{"formula": "m-hafnia", "case": "point defect Feᵢ, net spin 3 μB at charge +1 and 2 μB at charge 0", "xc": "DD-r2SCAN", "remark": "such values missed their lab check", "lattice relaxation energy in charge state +1, starting from the relaxed structure of charge state 0 [eV]": 1.14}
{"formula": "ordered Hf₀.₅Zr₀.₅O₂", "sg": "Pc", "case": "(Hᵢ–Mg(Hf)) defect complex, net spin 1 μB at charge -2 and 0 μB at charge -3", "xc": "r2SCAN meta-GGA", "remark": "one charge is never the lowest (negative U); the pair isn't bound at some charges; such values missed their lab check", "lattice relaxation energy in charge state -2, starting from the relaxed structure of charge state -3 [eV]": 2.06}
{"formula": "Si (silicon)", "case": "(Clᵢ–As(Si)) defect complex, net spin 0 μB at charge +2 and 1 μB at charge +1", "xc": "HISS", "remark": "one charge is never the lowest (negative U); the pair isn't bound at some charges; such values missed their lab check", "lattice relaxation energy in charge state +2, starting from the relaxed structure of charge state +1 [eV]": 0.32, "Huang–Rhys factor on the q = +2 potential energy surface, starting from the q = +1 structure": 12, "ħΩ (charge +2, +2/+1 configuration coordinate) [meV]": 27, "lattice relaxation energy in charge state +1, starting from the relaxed structure of charge state +2 [eV]": 0.20, "Huang–Rhys factor on the q = +1 potential energy surface, starting from the q = +2 structure": 9.6, "ħΩ (charge +1, +2/+1 configuration coordinate) [meV]": 20}
{"formula": "monoclinic gallium(III) oxide", "case": "point defect S(O), on the O site with 3 Ga neighbours at a mean 1.91 Å, net spin 0 μB at charge +2 and 1 μB at charge +1", "xc": "HISS", "remark": "a lower electronic state was found; one charge is never the lowest (negative U); from an extrapolated curve; such values missed their lab check", "lattice relaxation energy in charge state +1, starting from the relaxed structure of charge state +2 [eV]": 2.91}
{"formula": "4H-silicon carbide", "case": "(Ti(Si)–Mg(Si)) defect complex, on the quasi-cubic site of Si and the quasi-cubic site of Si, net spin 2 μB at charge 0 and 1 μB at charge -1", "xc": "HSE06 hybrid DFT", "remark": "the spin is unsure; such values missed their lab check", "lattice relaxation energy in charge state 0, starting from the relaxed structure of charge state -1 [eV]": 0.29, "Huang–Rhys factor on the q = 0 potential energy surface, starting from the q = -1 structure": 4.2, "ħΩ (charge 0, 0/-1 configuration coordinate) [meV]": 58, "lattice relaxation energy in charge state -1, starting from the relaxed structure of charge state 0 [eV]": 0.31, "Huang–Rhys factor on the q = -1 potential energy surface, starting from the q = 0 structure": 4.2, "ħΩ (charge -1, 0/-1 configuration coordinate) [meV]": 64}
{"formula": "AlN (aluminum nitride)", "case": "point defect Re(Al), net spin 0 μB at charge 0 and 1 μB at charge -1, in a metastable form at charge -1", "xc": "DD-r2SCAN", "remark": "such values missed their lab check", "lattice relaxation energy in charge state 0, starting from the relaxed structure of charge state -1 [eV]": 0.81, "Huang–Rhys factor on the q = 0 potential energy surface, starting from the q = -1 structure": 13, "ħΩ (charge 0, 0/-1 configuration coordinate) [meV]": 54, "lattice relaxation energy in charge state -1, starting from the relaxed structure of charge state 0 [eV]": 0.75, "Huang–Rhys factor on the q = -1 potential energy surface, starting from the q = 0 structure": 13, "ħΩ (charge -1, 0/-1 configuration coordinate) [meV]": 49}
{"formula": "GaN (gallium nitride)", "case": "(V(Ga)–Zn(Ga)) defect complex, net spin 1 μB at charge +1 and 0 μB at charge 0", "xc": "HISS", "remark": "the same atoms are lower as another defect; such values missed their lab check", "lattice relaxation energy in charge state +1, starting from the relaxed structure of charge state 0 [eV]": 0.73, "Huang–Rhys factor on the q = +1 potential energy surface, starting from the q = 0 structure": 17, "ħΩ (charge +1, +1/0 configuration coordinate) [meV]": 37, "lattice relaxation energy in charge state 0, starting from the relaxed structure of charge state +1 [eV]": 0.76, "Huang–Rhys factor on the q = 0 potential energy surface, starting from the q = +1 structure": 17, "ħΩ (charge 0, +1/0 configuration coordinate) [meV]": 39}
{"formula": "alpha-aluminum oxide", "sg": "R3̄c", "case": "point defect Te(O), net spin 1 μB at charge +3 and 0 μB at charge +2, in a metastable form at charge +3", "xc": "HISS", "remark": "one charge is never the lowest (negative U); such values missed their lab check", "lattice relaxation energy in charge state +3, starting from the relaxed structure of charge state +2 [eV]": 1.35, "Huang–Rhys factor on the q = +3 potential energy surface, starting from the q = +2 structure": 28, "ħΩ (charge +3, +3/+2 configuration coordinate) [meV]": 38, "lattice relaxation energy in charge state +2, starting from the relaxed structure of charge state +3 [eV]": 1.53, "Huang–Rhys factor on the q = +2 potential energy surface, starting from the q = +3 structure": 32, "ħΩ (charge +2, +3/+2 configuration coordinate) [meV]": 40}